Calculated properties

r²SCAN predicts that Rh5Mo in P-62m has a density of states within about 0.2 eV of the Fermi level of 1.088 states/eV per atom, a Drude plasma energy (mean over directions) of 5.294 eV, a Drude plasma energy (in the basal plane) of 4.702 eV, a Drude plasma energy (along c) of 6.313 eV, a resistivity times mean free path, ρλ (mean over directions) of 7.596 10⁻¹⁶ Ω m² and a resistivity times mean free path, ρλ (in the basal plane) of 10.23 10⁻¹⁶ Ω m². rMS-RPBEl predicts that WV2Si2 in P4/mbm has a density of states within about 0.2 eV of the Fermi level of 0.723 states/eV per atom.